DFT results

Ru(acac)2 adsorbed on Ru/Si-terminated CsCl-type RuSi(110), acac: acetylacetonate by rev-vdW-DF2 => closest Ru(ads)–Si(surf) contact 2.51 Å, shortest bond from adsorbate Ru to surface Ru 3.06 Å, closest C(ads)–Ru(surf) contact 2.43 Å, r_max(C–C), adsorbate-internal bonds 1.50 Å, d_max(Ru-O) within the adsorbate 2.08 Å, d_max(C-O) within the adsorbate 1.28 Å